First-principles data

Crystal, System, Theory, Remark, "Smallest principal static dielectric constant ε_s,min", Middle principal value of the diagonalised static permittivity tensor, Maximum principal static relative permittivity
"SrTiO3 (perovskite, 8 f.u. cell, 1 Ca in place of Sr)", "stress-free, space group P1, pseudocubic axes a ≤ b ≤ c, single domain at 0 K and fixed strain", PBEsol, "the same calculation in r2SCAN+rVV10 missed its lab check; a very soft mode makes the permittivity uncertain along one axis; functionals disagree on whether it's polar; the cell is polar, so this may be a frozen ferroelectric's response; omits the quantum motion that keeps real SrTiO3 non-polar", 150, 308, 800
"anatase TiO2:Sr (1 Sr replacing Ti, 1 O vacancy, 8-formula-unit cell)", "lowest-energy configuration found, relaxed to zero stress, space group P1, parent anatase axes with a ≤ b, single domain at 0 K and constant strain", r²SCAN+rVV10 with PBEsol's Born charges and ε∞, this method missed its lab check; the anatase cell is probably only metastable; the anatase cell is partly reconstructed, 16.6, 21.3, 30.7
rutile cell of 8 TiO2 formula units with substitution of 1 La for Ti and 1 F for O, "configuration: lowest energy found, geometry: stress-free, space group: P1, axes: ideal rutile with a ≤ b, single domain, 0 K, fixed strain", LDA, "the same calculation in r2SCAN+rVV10 missed its lab check; the rutile cell is partly reconstructed; the cell is polar, so this may be a frozen ferroelectric's response; undoped rutile TiO2 comes out much too soft", 14.0, 43.5, 45.0
rutile TiO2, "(110) film clamped to the lattice of MoO2, space group Imma, the ideal rutile cell's axes a ≤ b, single domain at 0 K and fixed strain", LDA, the same calculation in r2SCAN+rVV10 missed its lab check; undoped rutile TiO2 comes out much too soft, 36.9, 62.9, 95.3